Computed values

Compound  Case  Functional  Remark  Result
adsorbate-free W(100)  one impact of a neutral 15 eV He atom, incident along the normal, on a line that passes 0.70 Å from W at the top and 1.57 Å from W 1.5 Å below the top, slab at 0 K, at the moment of the greatest force on the projectile  r2SCAN molecular dynamics  one trajectory, not a mean  instantaneous force on the projectile 45.1 eV/Å; separation between the projectile and its nearest W neighbour 1.18 Å; projectile depth below the topmost host atom (negative if above) -0.83 Å; projectile's kinetic energy 4.86 eV
bare Pt(111)  one impact of a neutral 4 eV Xe atom, incident at 45° from the normal, on a line that passes 1.34 Å from Pt at the top and 1.03 Å from Pt at the top, slab at 0 K, at the moment of the greatest force on the projectile  r2SCAN molecular dynamics  one trajectory, not a mean  instantaneous force on the projectile 5.1 eV/Å; separation between the projectile and its nearest Pt neighbour 2.39 Å; projectile depth below the topmost host atom (negative if above) -1.91 Å; projectile's kinetic energy 1.75 eV
Si3N4 (amorphous, rearranged, with NH2 and NH)  one impact of a neutral 35 eV Ar atom, incident along the normal, aimed at a point 0.1 Å from the middle of the widest gap between the top atoms, on a line that passes 1.87 Å from H 2.1 Å below the top and 0.54 Å from N 3.1 Å below the top, slab at 0 K, at the moment of the greatest force on the projectile  r2SCAN molecular dynamics  one trajectory, not a mean; a learned potential made the glass  instantaneous force on the projectile 26.9 eV/Å; separation between the projectile and its nearest N neighbour 1.61 Å
(100)-oriented silicon with 13.5 × 10¹⁴ fluorine atoms/cm² added to its bare p(2×2) asymmetric-dimer surface  one impact of a neutral 25 eV Ar atom, incident along the normal, aimed at a point 0.1 Å from the middle of the widest gap between the top atoms, on a line that passes 1.44 Å from F 0.5 Å below the top and 0.89 Å from Si 3.5 Å below the top, slab at 0 K, at the moment of the greatest force on the projectile  r2SCAN molecular dynamics  one trajectory, not a mean  instantaneous force on the projectile 18.6 eV/Å; separation between the projectile and its nearest Si neighbour 1.70 Å; projectile depth below the topmost host atom (negative if above) 2.03 Å; projectile's kinetic energy 4.86 eV
rearranged form of amorphous SiO2 with F  one impact of a neutral 35 eV Ar atom, incident along the normal, on a line that passes 0.56 Å from F 1.4 Å below the top and 0.92 Å from Si 2.3 Å below the top, slab at 0 K, at the moment of the greatest force on the projectile  r2SCAN molecular dynamics  one trajectory, not a mean; a learned potential made the glass  instantaneous force on the projectile 34.4 eV/Å; separation between the projectile and its nearest F neighbour 1.52 Å; projectile depth below the topmost host atom (negative if above) 0.25 Å
free sheet of graphene  one impact of a neutral 35 eV Ar atom, incident along the normal, aimed at a point 0.1 Å from the middle of the widest gap between the top atoms, on a line that passes 1.32 Å from C at the top and 1.36 Å from C at the top, slab at 0 K, at the moment of the greatest force on the projectile  r2SCAN molecular dynamics  one trajectory, not a mean  instantaneous force on the projectile 29.9 eV/Å; separation between the projectile and its nearest C neighbour 1.82 Å; projectile depth below the topmost host atom (negative if above) -0.99 Å; projectile's kinetic energy 11.60 eV